Computed values

compound & symmetry & system & functional & remark & result \\
\hline
Sr3Au2Sn3Pb & P1 & P1 order with 50% unlike pairs & HSE06 & doubtful: it includes the strain energy of another functional's geometry & total energy with respect to the Cm configuration with 33% unlike-atom pairs -5.849 meV/atom \\
monoclinic ordered AgInS$_{0.5}$Te$_{1.5}$ & No. 5 & pressure: 6 GPa & HSEsol & - & computed band gap E$_g$ 1.35 eV \\
monoclinic ordered Cs$_2$Mg$_{0.5}$Cd$_{0.5}$Sn & No. 12 & - & SOGGA & doubtful: the gap is so narrow that the bands may be inverted & hole effective mass (harmonic mean over directions) 0.496 m_e \\
tetragonal Bi$_2$Ti$_2$Sr$_2$OF$_2$ & No. 139 & - & r²SCAN+rVV10 & - & density of states N(E) averaged over approximately E$_F$ ± 0.2 eV 0.393 states/eV per atom \\